| compound | space group | system | method | remark | result | experiment |
|---|---|---|---|---|---|---|
| ordered Ge0.875Sn0.125 | P3m1 | Sb at the Ge position (Sb_Ge) (site 6 of 7), 1 in 28 | r²SCAN | doubtful: it includes the strain energy of another functional's geometry | energy of substitution 0.6 eV | - |
| Sn4AuPd6Ag | P-3m1 | - | GGA-PBE | - | D(E) averaged from about 0.4 eV below to about 0.4 eV above EF 0.385 states/eV per atom | - |
| Nb6BC3 | Amm2 | - | r²SCAN | - | average distance from C to the nearest atom 2.290 Å | - |
| YRbS2 | R-3m | (11-20) surface, 4.1 Å film | HSE06@PBE | - | ionization potential (IP) 5.9 eV | - |
| jacobsite (manganous ferrite) | - | - | PBE+U | not the ground state | D(E) averaged from about 0.4 eV below to about 0.4 eV above EF 0.301 states/eV per atom; near-EF spin polarization 6.63 %; largest local spin magnetic moment μ_spin 4.465 Bohr magnetons | ordered moment 4.6 μB (spinel, for Mn, 4.2 K, tetrahedral A-site average, about 81% Mn, rest Fe, neutron diffraction) |
| SrLi4Se2I2 | P4/mmm | Te at the I position (Te_I) (4-fold site), 1 in 8 | GGA-PBEsol | - | net magnetic moment of the simulation cell (spin only) 1 Bohr magnetons; largest local spin magnetic moment μ_spin 0.254 Bohr magnetons | - |
| Cd2PI | R3m | (11-20) surface, 8.7 Å film | DFT-LDA | - | theoretical Eg 1.3 eV | - |
| 1T-tantalum disulphide | - | P at the S position (P_S), 1 in 18 | PET-MAD-S 1.6 (machine-learned potential) | doubtful: it includes the strain energy of another functional's geometry | energy of substitution 1.5 eV | - |
| Mg2SrN2 | P-3m1 | neutral native Sr interstitial (Sr_i), 30-atom cell, from the pure elements | PET-OMat-S (machine-learned potential) | - | defect formation enthalpy ΔHf 6.7 eV | - |
| GeSb2STe3 | R3m | 2D slab, 1 layer | DFT-LDA | doubtful | ionization potential (IP) 5.4 eV | - |
| Mo2WNbS8 | Pmm2 | As at the S position (As_S) (next to 1 Mo and 2 Nb), 1 in 16 | rev-vdW-DF2 | - | D(E) averaged from about 0.4 eV below to about 0.4 eV above EF 0.324 states/eV per atom | - |
| Mg2GeSiN4 | Pc | - | GGA-PBEsol | doubtful: it includes the strain energy of another functional's geometry | E_f -1.0 eV atom⁻¹ | - |